1. bare Ge(100), with buckled dimers (p(2×2)), band of the N-C stretch of CH3 bonded to N (mixed with the rock of CH3 bonded to N; N-C stretch of CH2 bonded to C and N; the 2nd highest in wavenumber of 3 such; one mode per cell) at the reacting site after the step Hf(NEtMe)4 → Hf(NEtMe)3* + NEtMe*, 1.3 nm² cell: r²SCAN+rVV10 (remark: not checked against measurements; the product may have lower forms) IR intensity per cell with the field normal to the surface 0.0 km/mol
2. cubic SrTiO3, barium at the strontium position, at the chemical-potential limit giving the lowest formation energy, Δμ(Ba) = -4.87 eV, Δμ(Sr) = -5.08 eV (elemental references): r²SCAN with HSE06 band edges (remark: not checked against measurements) formation energy at the VBM for charge state 0 0.12 eV, formation energy with the Fermi level at midgap 0.12 eV
3. extra Ni atom in ordinary-density amorphous SiO2 built by bond switching, in the 0 charge state, mean over the most stable site of each cell: r²SCAN+rVV10 on r²SCAN geometries (remark: not checked against measurements; the glass is a bond-switching model) solution energy relative to bulk Ni 2.87 eV, E_sol vs. isolated Ni atom -1.98 eV
4. α-quartz GeO2, defect pair of aluminum at the germanium position and silicon at the germanium position, charge 0, spin 1/2, about C1 symmetry, nucleus: Si with 4 O at 1.60 to 1.63 Å, part of the defect, 3.48 Å from the atom with the most spin: HSE (remark: HSE06, which gave the structure, may spread the hole too far; the isotropic part lacks core polarization) ²⁹Si isotropic hyperfine coupling constant 1.60 MHz, axial spin-dipolar term b of the ²⁹Si A-tensor (A∥ = a_iso + 2b) -0.34 MHz